Formula, Symmetry, Case, Functional, Remark, Highest Γ-point phonon frequency [cm⁻¹]
HfS2, -, free-standing 2D crystal, LDA, without LO-TO splitting, 330
MgSiP2, No. 156, -, AM05, without LO-TO splitting, 539
Sb4GaVO10, Cm, -, PET-OMat-S (machine-learned potential), without LO-TO splitting, 884
ordered GaP0.5Sb0.5, No. 156, -, GGA-PBEsol, without LO-TO splitting, 340
Co3Ag3Al2, No. 69, -, MACE-MPA-0 (machine-learned potential), without LO-TO splitting, 295
Mg2HgSeTe2, No. 156, lattice parameters set to Cd2HgSeTe2 values, GGA-PBEsol, without LO-TO splitting, 259
HfSSe, P2/m, +0.75% biaxial strain in the (100) plane, PET-OMat-S+D3(BJ) (machine-learned potential), without LO-TO splitting, 312
CoCu3, No. 166, -, EAM (force field), without LO-TO splitting, 290